Calculated properties

FeVSi [No. 189] was studied in r2SCAN, where its cell volume per atom equals 12.2 Å³ per atom.

Within r2SCAN, the (201) surface of Nb3Al2 [P4/mbm] is found to have a work function Φ of 4.47 eV.

Within r2SCAN, the (121) surface of RhPt4 [I4/m] is found to have a H adsorption energy (r2SCAN) of -0.563 eV, a ΔE_ads(CO) at the r²SCAN level of -2.03 eV and an E_ads(H) − E_ads(CO) (r²SCAN) of 1.47 eV.

ZnIn2GeN4 [Pc] was studied in r2SCAN, where its electron DOS mass equals 0.11 m_0, its hole DOS mass equals 1.27 m_0, its closest approach in energy of the next band to the lowest conduction band in the vicinity of the CBM equals 2.70 eV, its electron effective mass in the lightest direction equals 0.11 m_0, its heaviest principal electron mass equals 0.12 m_0 and its energy of the lowest opposite-spin conduction state above the conduction band minimum equals 0.00 eV.

Within PBEsol, Cu₄TlSe₃(001) [No. 123] is found to have a work function Φ of 3.56 eV.

Within the study of adsorption in HSE06 (starting from r²SCAN's structures), AgCu₄Tb(110) [No. 216] is found to have an Ead of S using HSE06 of -2.348 eV.

Within r2SCAN, NbZrO₄F [No. 17] is found to have a depth of the electron polaron state below the conduction band minimum of 1.57 eV, an EST (electron) of 0.63 eV and an EST (electron localised on a metal or metalloid) of 0.63 eV.

In₄S₃ [No. 58] (start: r²SCAN) was studied in GW (G0W0 from r²SCAN), where its calculated band gap Eg equals 1.22 eV.

Sn₂BF₇(100) [No. 62] was studied in r²SCAN+rVV10, where its surface energy σ equals 0.19 J/m^2.

BiSc3(BO3)4 [R32] was studied in HSE06, where its net magnetic moment μ equals 0.00 μB per atom.

Within HSE06, Cd₂HgY₃Cs₃Se₉ [No. 63] is found to have a calculated band gap Eg of 2.83 eV.

PtZr₂Si₂ [No. 12] was studied in r2SCAN, where its cell volume per atom equals 17.1 Å³ per atom.

SnIn₂ZnO₆ [No. 146] was studied in G0W0 with spin-orbit coupling, where its calculated band gap Eg equals 3.32 eV.

Within r2SCAN, Pd₅Se₄(310) [No. 87] (remark: perhaps lowered by a distortion) is found to have a surface energy σ of 0.41 J/m^2.

Zn on As's site in MgHgSn2As4 [I-4] was studied in a hydrogen-like model (on r²SCAN+rVV10's band mass) (remark: a hydrogen-like estimate), where its donor level below the CBM (DD-RSH-CAM) equals 0.00 eV and its min(ET − EV, EC − ET) for the deepest defect level in DD-RSH-CAM equals 0.00 eV.

sulvanite-type copper tantalum selenide was studied in derived from a search for surface states (r²SCAN), where its semilocal Eg(surface)/Eg(bulk) equals 89 %.